When polar orthorhombic (Pca2_1) HfO₂, Ca on 3.12% of cation sites, compensating O vacancies on 1.56% of O sites, uncompensated O vacancies on 1.56% of O sites (zero stress, single Hf₃₁CaO₆₂ SQS, single domain, axis 1 ∥ long axis, axis 3 ∥ P (fluorite reference)) is calculated with r2SCAN+rVV10, the clamped-ion piezoelectric constant e33 is 0.57 C/m², the internal-strain part of the piezoelectric constant e33 is -1.96 C/m² and the clamped-ion elastic constant C33 is 438 GPa.

We ran r2SCAN+rVV10 on wurtzite GaN co-doped with Mg (16.7% of cation sites) and Ti (16.7% of cation sites) ((0001) film, +2% biaxial strain, one Ga₃₂Mg₈Ti₈N₄₈ SQS, single-domain) and found that its clamped-ion piezoelectric constant e33 is -0.79 C/m², its internal-strain part of the piezoelectric constant e33 is 2.43 C/m² and its clamped-ion elastic constant C33 is 370 GPa.